DFT results

Formula	Space group	System	Theory	Calculated band-gap energy [eV]
KRuPb2O6	P21/c	(010) surface, 12.5 Å film	HSE06	0.00
orthorhombic UWC₂	Pnma, orthorhombic	(001) surface plane, 5.5 Å thin film	PBEsol	0.00